Calculations on Ru in Fm-3m (in uniaxial strain normal to (100), lateral lattice held) with r2SCAN (remark: run without spin, though a magnetic state lies lower at the highest stress; past the first instability in r2SCAN) yield an in-plane normal stress component parallel to [010] at the stress maximum (positive if tensile) of 28.0 GPa, a normal stress along the in-plane direction transverse to [010] at the highest stress (tensile positive, compressive negative) of 28.0 GPa, a shortest interatomic distance d(Ru–Ru) at the highest stress for pairs that were neighbours before straining of 2.68 Å and a maximum Ru-Ru distance at maximum stress among pairs that are neighbors at zero strain of 3.06 Å. Calculations on a Ba atom occupying an Al lattice site in GaAlSb2 (gallium aluminum antimonide) in P-4m2 (ordered alloy) with r2SCAN+rVV10 with HSE06 band edges (remark: this method missed its lab check on levels) yield a no-phonon line energy for electron trapping by the defect in charge state 0 of 0.57 eV and a Franck–Condon relaxation energy on electron trapping by the 0 charge state of 0.29 eV.